Crystal & Case & Method & Remark & Result \\
\hline
clean Pt(111) surface & one impact of a neutral 6.8 eV Xe atom, incident axis tilted 45° from the surface normal, two top-layer Pt atoms 1.17 and 1.94 Å off axis, slab T = 0 K, depth from the top host atom (+ below, − above) & r2SCAN molecular dynamics & one trajectory, not a mean & kinetic energy of the slab (at 381.7 fs) 1.43 eV \\
F-passivated 2×1 Si(100) surface with each dimer atom capped by a single F & one impact of a neutral 15 eV Ar atom, incident along the normal, on a line that passes 1.31 Å from Si 2.5 Å below the top and 0.63 Å from Si 3.9 Å below the top, slab at 0 K, depths below the host's highest atom, negative above it & r2SCAN molecular dynamics & one trajectory, not a mean & kinetic energy of the slab (at 48.8 fs) 0.81 eV; kinetic energy of the slab (at 57.7 fs) 0.96 eV; kinetic energy of the slab (at 68.5 fs) 1.86 eV; kinetic energy of the slab (at 82.6 fs) 2.66 eV; kinetic energy of the slab (at 157.6 fs) 4.66 eV; kinetic energy of the slab (at 211.6 fs) 6.32 eV \\
bare W(100) & one impact of a neutral 8 eV He atom, incident along the normal, on a line that passes 0.77 Å from W at the top and 1.23 Å from W 1.5 Å below the top, slab at 0 K, depths below the host's highest atom, negative above it & r2SCAN molecular dynamics & one trajectory, not a mean & kinetic energy of the slab (at 0.7 fs) 0.00 eV; kinetic energy of the slab (at 4 fs) 0.00 eV; kinetic energy of the slab (at 7.3 fs) 0.00 eV; kinetic energy of the slab (at 10.8 fs) 0.00 eV; kinetic energy of the slab (at 14.6 fs) 0.10 eV; kinetic energy of the slab (at 16 fs) 0.22 eV \\